formula, space group, system, measured, functional, remark, result
ScAl5N6, R3, "neutral Al vacancy (site 2 of 3), 24-atom cell, from the pure elements", -, r²SCAN, -, formation energy 9.23 eV
RuAl2, I4/mmm, -, RuAl2 (Fddd): density 6.206 g/cm³ (X-ray), GGA-PBEsol, -, lattice constant a 3.122 Å; lattice constant c 8.422 Å; density 6.274 g/cm³; mean distance to the nearest neighbour 2.582 Å; shortest distance between two atoms 2.582 Å
AsSSbTe2, -, "neutral vacant S site in a sheet, in-plane strain εxx = εyy = +1.5%, 35 atoms per cell", -, HSE06@PBE, doubtful, electron affinity 4.83 eV
Fe3Mn, C2/m, -, -, LDA, -, shortest distance between two atoms 2.391 Å
rutile titania, P42/mnm, "(100) slab, 4.6 Å thick layer", "TiO2 (rutile, P42/mnm): electron affinity 4 eV (single crystal, vacuum-reduced n-type, derived using Au work function 4.9 eV, Au Schottky barrier height)", HSE06, -, electron affinity 4.19 eV
CoNiSi4, P4/mmm, "(101) slab, 9.2 Å thick layer", -, LDA, -, work function 5.15 eV
HfO2 (hafnia), -, "(100) film, thickness ≈ 7 Å", -, HSE06, -, electron affinity 1.56 eV
AlAs3InSc, P3m1, "neutral native In interstitial, 24-site supercell, all Δμ = 0 relative to the elemental phases", -, PW91, doubtful: it includes the strain energy of another functional's geometry, formation energy 2.23 eV
Al13Os4, P-1, "neutral Os-on-Al antisite (site 5 of 7), 34-atom cell, Os-rich", -, AM05, doubtful: it includes the strain energy of another functional's geometry, formation energy 0.90 eV
Co2RhTa, P4/mmm, -, -, AM05, -, density of states within about 0.4 eV of the Fermi level 0.965 states/eV per atom
Ge2Hf3O16Si2Sn, Pmm2, -, -, HSEsol, -, calculated band gap 3.20 eV
CNNbTa, R3m, "neutral Ta-on-Nb antisite, 28-site supercell, all Δμ = 0 relative to the elemental phases", -, GGA-PBEsol, -, formation energy 0.10 eV
scheelite hafnium germanate, -, "Sc on the Hf site, 1 of 4 replaced", -, r²SCAN, -, substitution energy 3.03 eV
WMoSi4, C2/m, -, -, revPBE, doubtful: it includes the strain energy of another functional's geometry, formation energy -0.38 eV/atom
Al3InN4, Pm-3m, "neutral Al vacancy, 32-atom cell, from the pure elements", -, GGA-PBE, -, formation energy 4.95 eV
HfO4Sn, Cmmm, "(100) slab, 13.4 Å thick layer", -, LDA, -, electron affinity 6.28 eV